Calculated properties

We ran r2SCAN+rVV10 on r2SCAN geometries on cleavage fracture on a (111) plane decorated with Se_Si substitutional defects in cubic CoSi2 [No. 225] (fluorite-type structure, 2.05 Se per nm² (1 per 4 primitive surface cells), charge-neutral cell, cleaved between atomic planes 1.53 Å apart, Si-terminated on both sides) (remark: not checked against measurements) and found that its change in the relaxed work of separation per Se atom (its segregation energy from the crystal to the new surface, negative if it embrittles) is -2.33 eV, its relative change in the relaxed work of separation (from the pure crystal's) is -19.9 % and its relaxed work of separation (both faces together) is 3.08 J/m².